Simulation summary

[harmonic transition-state theory on rev-vdW-DF2] MoOCl(ads) → MoO(ads) + Cl(ads) on the Mo(111) surface (remark: this method missed its lab check on barriers): base-10 logarithm of the forward reaction rate constant in s⁻¹ at 200 °C = 9.3, base-10 logarithm of the forward reaction rate constant in s⁻¹ at 300 °C = 10.0, base-10 logarithm of the forward reaction rate constant in s⁻¹ at 400 °C = 10.4, log10 of the reverse rate constant in s⁻¹ at 300 °C, per site at unit coverages = 10.0
[harmonic transition-state theory on r²SCAN+rVV10//rev-vdW-DF2] reaction Ir(MeCp)(chd)* + O* → Ir(MeCp)* + cyclo[CH(O)CHCH2CH2CHCH]* on Ir(111), chd: 1,3-cyclohexadiene (remark: the same calculation in rev-vdW-DF2 missed its lab check on barriers; the path may rise further; only an estimate, as no saddle converged): log10 of the forward rate constant in s⁻¹ at 200 °C, per site at unit coverages = 1.9, log10 of the forward rate constant in s⁻¹ at 300 °C, per site at unit coverages = 4.0, log10 of the forward rate constant in s⁻¹ at 400 °C, per site at unit coverages = 5.4, log10 of the reverse rate constant in s⁻¹ at 300 °C, per site at unit coverages = -20.3
[harmonic transition-state theory on r²SCAN+rVV10//rev-vdW-DF2] NH2N(ads) → NHN(ads) + H(ads) on the Ru(10-15) surface (remark: the same calculation in rev-vdW-DF2 missed its lab check on barriers): base-10 logarithm of the forward reaction rate constant in s⁻¹ at 200 °C = 7.5, base-10 logarithm of the forward reaction rate constant in s⁻¹ at 300 °C = 8.4, base-10 logarithm of the forward reaction rate constant in s⁻¹ at 400 °C = 9.1, log10 of the reverse rate constant in s⁻¹ at 300 °C, per site at unit coverages = -1.0
[harmonic transition-state theory on r²SCAN+rVV10//rev-vdW-DF2] decomposition of adsorbed CHCHCHCC to adsorbed CHCHCC and adsorbed CH on the Cu(111) surface (remark: the same calculation in rev-vdW-DF2 missed its lab check on barriers): base-10 logarithm of the forward reaction rate constant in s⁻¹ at 200 °C = -4.3, base-10 logarithm of the forward reaction rate constant in s⁻¹ at 300 °C = -1.3, base-10 logarithm of the forward reaction rate constant in s⁻¹ at 400 °C = 0.8, log10 of the reverse rate constant in s⁻¹ at 300 °C, per site at unit coverages = 8.0
[harmonic transition-state theory on rev-vdW-DF2] reaction AlH3(N(CH3)3)* → AlH3* + N(CH3)3* on Al/Ni-terminated NiAl(110) precovered with 2.4 acac per nm², 1.64 nm² cell, acac: acetylacetonate (remark: this method missed its lab check on clean surfaces' barriers; may be too fast, as any rise to the separated fragments isn't counted): base-10 logarithm of the forward reaction rate constant in s⁻¹ at 200 °C = 9.0, base-10 logarithm of the forward reaction rate constant in s⁻¹ at 300 °C = 9.8, base-10 logarithm of the forward reaction rate constant in s⁻¹ at 400 °C = 10.4, log10 of the unblocked reaction probability per gas-surface encounter at 300 °C (no blocking by the layer) = 0.0
[harmonic transition-state theory on optB88-vdW//rev-vdW-DF2] decomposition of adsorbed Co(CO)3(NO) to adsorbed Co(CO)3 and adsorbed NO on the Co(0001) surface (remark: the same calculation in rev-vdW-DF2 missed its lab check on barriers; a ligand is bound by another atom than usual; it probably has a faster way to split): base-10 logarithm of the forward reaction rate constant in s⁻¹ at 200 °C = 10.9, base-10 logarithm of the forward reaction rate constant in s⁻¹ at 300 °C = 11.3, base-10 logarithm of the forward reaction rate constant in s⁻¹ at 400 °C = 11.6, log10 of the reverse rate constant in s⁻¹ at 300 °C, per site at unit coverages = 8.3
[harmonic transition-state theory on RPBE//rev-vdW-DF2] SiCl2CH2CHCH2* → CH2CHCH2* + SiCl2* reaction on silicon-terminated PtSi(011) (axes b < a < c): base-10 logarithm of the forward reaction rate constant in s⁻¹ at 200 °C = 4.2, base-10 logarithm of the forward reaction rate constant in s⁻¹ at 300 °C = 6.0, base-10 logarithm of the forward reaction rate constant in s⁻¹ at 400 °C = 7.3, log10 of the reverse rate constant in s⁻¹ at 300 °C, per site at unit coverages = 6.7
[harmonic transition-state theory on rev-vdW-DF2] the reaction Al(C2H5)Cl2* → Al(C2H5)Cl* + Cl* on Al/Sc-terminated Al3Sc(111) (remark: this method missed its lab check on barriers): base-10 logarithm of the forward reaction rate constant in s⁻¹ at 200 °C = 12.0, base-10 logarithm of the forward reaction rate constant in s⁻¹ at 300 °C = 12.2, base-10 logarithm of the forward reaction rate constant in s⁻¹ at 400 °C = 12.3, log10 of the reverse rate constant in s⁻¹ at 300 °C, per site at unit coverages = 10.4, log10 of the fraction of gas-phase collisions with the surface that lead to reaction at 300 °C = 0.0
[harmonic transition-state theory on r²SCAN+rVV10//rev-vdW-DF2] loss of one Cl atom from adsorbed Al(CH2CHCH2)Cl to the Al/Co-terminated CoAl(110) surface, leaving Al(CH2CHCH2)* and Cl* (remark: the same calculation in rev-vdW-DF2 missed its lab check on barriers; the slab's lower magnetic state isn't used): base-10 logarithm of the forward reaction rate constant in s⁻¹ at 200 °C = 8.5, base-10 logarithm of the forward reaction rate constant in s⁻¹ at 300 °C = 9.1, base-10 logarithm of the forward reaction rate constant in s⁻¹ at 400 °C = 9.6, log10 of the reverse rate constant in s⁻¹ at 300 °C, per site at unit coverages = 9.4
[harmonic transition-state theory on rev-vdW-DF2] *NH2 → *NH + *H on t-MoSi2(112) (tetragonal phase, Si-terminated) (remark: this method missed its lab check on barriers): base-10 logarithm of the forward reaction rate constant in s⁻¹ at 200 °C = -4.0, base-10 logarithm of the forward reaction rate constant in s⁻¹ at 300 °C = -1.2, base-10 logarithm of the forward reaction rate constant in s⁻¹ at 400 °C = 0.8, log10 of the reverse rate constant in s⁻¹ at 300 °C, per site at unit coverages = -1.8
[harmonic transition-state theory on RPBE//rev-vdW-DF2] formation of CH3NH* and an adsorbed hydrogen atom from CH3NH2* on silicon-terminated C49-type TiSi2(021) (Miller indices for a < c < b): base-10 logarithm of the forward reaction rate constant in s⁻¹ at 200 °C = 4.0, base-10 logarithm of the forward reaction rate constant in s⁻¹ at 300 °C = 5.4, base-10 logarithm of the forward reaction rate constant in s⁻¹ at 400 °C = 6.4, log10 of the reverse rate constant in s⁻¹ at 300 °C, per site at unit coverages = 0.1, log10 of the fraction of gas-phase collisions with the surface that lead to reaction at 300 °C = -7.1
[harmonic transition-state theory on r²SCAN+rVV10//rev-vdW-DF2] AlF2(ads) → AlF(ads) + F(ads) on the Rh(211) surface (remark: the same calculation in rev-vdW-DF2 missed its lab check on barriers; the slab's lower magnetic state isn't used): base-10 logarithm of the forward reaction rate constant in s⁻¹ at 200 °C = 4.5, base-10 logarithm of the forward reaction rate constant in s⁻¹ at 300 °C = 5.9, base-10 logarithm of the forward reaction rate constant in s⁻¹ at 400 °C = 6.9, log10 of the reverse rate constant in s⁻¹ at 300 °C, per site at unit coverages = 8.4
[harmonic transition-state theory on r²SCAN+rVV10//rev-vdW-DF2] *TiBr4 + *AlCl2 → *AlBrCl2 + *TiBr3 on Al-terminated Al3Ti(110) (remark: the same calculation in rev-vdW-DF2 missed its lab check on barriers; may include the slab's own magnetism; the program warned about an electronic state): log10 of the forward rate constant in s⁻¹ at 200 °C, per site at unit coverages = 9.9, log10 of the forward rate constant in s⁻¹ at 300 °C, per site at unit coverages = 10.3, log10 of the forward rate constant in s⁻¹ at 400 °C, per site at unit coverages = 10.6, log10 of the reverse rate constant in s⁻¹ at 300 °C, per site at unit coverages = 9.9
[harmonic transition-state theory on r²SCAN+rVV10//rev-vdW-DF2] reaction ring-C6* → chain-C6* on Si-terminated IrSi(011) (axes b < a < c), chain-C6: a chain of bare carbon atoms, ring-C6: a ring of bare carbon atoms (remark: the same calculation in rev-vdW-DF2 missed its lab check on barriers): base-10 logarithm of the forward reaction rate constant in s⁻¹ at 200 °C = 4.2, base-10 logarithm of the forward reaction rate constant in s⁻¹ at 300 °C = 5.9, base-10 logarithm of the forward reaction rate constant in s⁻¹ at 400 °C = 7.1, log10 kb(300 °C) in s⁻¹, backward reaction = 4.3
[harmonic transition-state theory on r²SCAN+rVV10//rev-vdW-DF2] AlH(CH3)F* → Al(CH3)F* + H* on the Al-terminated Al3Ta(110) surface (remark: the same calculation in rev-vdW-DF2 missed its lab check on barriers): base-10 logarithm of the forward reaction rate constant in s⁻¹ at 200 °C = 6.5, base-10 logarithm of the forward reaction rate constant in s⁻¹ at 300 °C = 7.8, base-10 logarithm of the forward reaction rate constant in s⁻¹ at 400 °C = 8.8, log10 of the fraction of gas-phase collisions with the surface that lead to reaction at 300 °C = 0.0
[harmonic transition-state theory on rev-vdW-DF2] CH2CHC_ad → CHCHC_ad + H_ad on the (010) facet of ScSi terminated by both Sc and Si (axis lengths c < a < b) (remark: this method missed its lab check on barriers): base-10 logarithm of the forward reaction rate constant in s⁻¹ at 200 °C = 5.2, base-10 logarithm of the forward reaction rate constant in s⁻¹ at 300 °C = 6.5, base-10 logarithm of the forward reaction rate constant in s⁻¹ at 400 °C = 7.4, log10 of the reverse rate constant in s⁻¹ at 300 °C, per site at unit coverages = 4.1
[harmonic transition-state theory on r²SCAN+rVV10//rev-vdW-DF2] reaction of adsorbed Ta(CH3O)(NH) with adsorbed H to form adsorbed Ta(NH) and CH3OH on the N-terminated (10-11) surface of ε-TaN (remark: the same calculation in rev-vdW-DF2 missed its lab check on barriers; only an estimate, as no saddle converged): log10 of the forward rate constant in s⁻¹ at 200 °C, per site at unit coverages = -15.3, log10 of the forward rate constant in s⁻¹ at 300 °C, per site at unit coverages = -10.2, log10 of the forward rate constant in s⁻¹ at 400 °C, per site at unit coverages = -6.6, log10 of the reverse rate constant in s⁻¹ at 300 °C, per site at unit coverages = 9.6
[harmonic transition-state theory on optB88-vdW//rev-vdW-DF2] surface reaction Mo(NH)(CO)2(ads) → MoN(CO)2(ads) + H(ads) on the Mo/N-terminated (001) plane of β-Mo2N (remark: the same calculation in rev-vdW-DF2 missed its lab check on barriers): base-10 logarithm of the forward reaction rate constant in s⁻¹ at 200 °C = 4.1, base-10 logarithm of the forward reaction rate constant in s⁻¹ at 300 °C = 5.7, base-10 logarithm of the forward reaction rate constant in s⁻¹ at 400 °C = 6.8, log10 of the reverse rate constant in s⁻¹ at 300 °C, per site at unit coverages = 4.9
[harmonic transition-state theory on RPBE//rev-vdW-DF2] CH3OH* + O* → CH3O* + OH* step on the (110) surface of W (remark: a lower minimum lies just before the saddle): log10 of the forward rate constant in s⁻¹ at 200 °C, per site at unit coverages = 7.9, log10 of the forward rate constant in s⁻¹ at 300 °C, per site at unit coverages = 8.6, log10 of the forward rate constant in s⁻¹ at 400 °C, per site at unit coverages = 9.2
[harmonic transition-state theory on rev-vdW-DF2] the reaction SiHI3* → SiHI2* + I* on Si-terminated TaSi2(10-12) (remark: this method missed its lab check on barriers): base-10 logarithm of the forward reaction rate constant in s⁻¹ at 200 °C = 10.5, base-10 logarithm of the forward reaction rate constant in s⁻¹ at 300 °C = 10.8, base-10 logarithm of the forward reaction rate constant in s⁻¹ at 400 °C = 11.1, log10 of the fraction of gas-phase collisions with the surface that lead to reaction at 300 °C = -0.8
[harmonic transition-state theory on rev-vdW-DF2] TiNI* dissociation into TiI* and N* on the N/Ti-terminated TiN(100) surface (remark: this method missed its lab check on barriers): base-10 logarithm of the forward reaction rate constant in s⁻¹ at 200 °C = -20.7, base-10 logarithm of the forward reaction rate constant in s⁻¹ at 300 °C = -14.9, base-10 logarithm of the forward reaction rate constant in s⁻¹ at 400 °C = -10.9, log10 of the reverse rate constant in s⁻¹ at 300 °C, per site at unit coverages = 11.0
[harmonic transition-state theory on r²SCAN+rVV10//rev-vdW-DF2] the reaction CHCHCHC* + O* → CCHCHC* + OH* on Ni(111) (remark: the same calculation in rev-vdW-DF2 missed its lab check on barriers): log10 of the forward rate constant in s⁻¹ at 200 °C, per site at unit coverages = -0.8, log10 of the forward rate constant in s⁻¹ at 300 °C, per site at unit coverages = 1.8, log10 of the forward rate constant in s⁻¹ at 400 °C, per site at unit coverages = 3.6, log10 of the reverse rate constant in s⁻¹ at 300 °C, per site at unit coverages = 1.7
[harmonic transition-state theory on optB88-vdW//rev-vdW-DF2] surface decomposition of AlCl4* to AlCl3* + Cl* on the Al termination of θ-CuAl2(001) (remark: the same calculation in rev-vdW-DF2 missed its lab check on barriers): base-10 logarithm of the forward reaction rate constant in s⁻¹ at 200 °C = 10.5, base-10 logarithm of the forward reaction rate constant in s⁻¹ at 300 °C = 10.9, base-10 logarithm of the forward reaction rate constant in s⁻¹ at 400 °C = 11.2, log10 of the reverse rate constant in s⁻¹ at 300 °C, per site at unit coverages = 9.4
[harmonic transition-state theory on rev-vdW-DF2] C2H5* dissociation into CH3* and CH2* on the Si/Ti-terminated Ti5Si3(0001) surface (remark: this method missed its lab check on barriers; the program warned about an electronic state): base-10 logarithm of the forward reaction rate constant in s⁻¹ at 200 °C = 2.0, base-10 logarithm of the forward reaction rate constant in s⁻¹ at 300 °C = 4.1, base-10 logarithm of the forward reaction rate constant in s⁻¹ at 400 °C = 5.6, log10 of the reverse rate constant in s⁻¹ at 300 °C, per site at unit coverages = -2.6